| formula | symmetry | system | theory | remark | strain derivative of the formation energy in charge state 0 under tensile biaxial strain in the (001) plane [meV/%] | formation energy change per unit tensile strain under [100] uniaxial stress, defect charge 0 [meV/%] |
|---|---|---|---|---|---|---|
| monoclinic HfO2 | P21/c | Sr_Hf-Ta_Hf associate, charge-state-specific ground-state geometry | DD-r2SCAN | the supercell may bias an open shell's anisotropy; not checked against measurements | -171 | -26 |